r2SCAN+rVV10 predicts that orthorhombic ScSi(010) on a β-Zr$_2$N$_2$S(0001) substrate has a shortest distance across of 2.15 Å and an interface dipole of -1.44 eV. r²SCAN gives full-Heusler Co$_2$FeGe a strain at the best simple match to Ni(111) that keeps its symmetry of 5.6 %. r²SCAN predicts that IrPt on amorphous HfO2 (remark: a learned potential made the glass) has a work function of the parted electrode of 5.28 eV and a unrelaxed work of separation of 1.60 J/m². r2SCAN+rVV10 predicts that PtTeS/PtSe$_2$ bilayer has a binding energy of 15.9 meV/Å², a spacing of 3.24 Å and an interface dipole of 0.253 eV. HSE06 with spin–orbit coupling gives Hg0.375Zn0.625S/ZnS0.625Se0.375 on Hg0.375Zn0.625S(110) an electron barrier from the first layer into the second of 0.783 eV, a hole barrier from the first layer into the second of -0.0457 eV, a calculated first layer's gap of 1.92 eV and a calculated second layer's gap of 2.66 eV. r2SCAN+rVV10 gives R-3m Bi2Se3(0001) on Fd-3m Si(111) a shortest distance across of 2.31 Å. r2SCAN+rVV10 with HSE06 band edges predicts that 3C-Ag(100) on top of cubic CdSe(100) (remark: this method failed a lab check: a barrier's change between two metals on one substrate) has an electron barrier of -0.00370 eV and a hole barrier of 1.39 eV. When Ag on CdSe is measured, the Schottky barrier for electrons is 0.43 eV (300 K). r2SCAN+rVV10 gives P63/mmc Ti2AlC(0001) on P63/mmc Hf2S(0001) a work of separation of 4.00 J/m², a shortest distance across of 2.83 Å and a contact potential of 0.275 eV.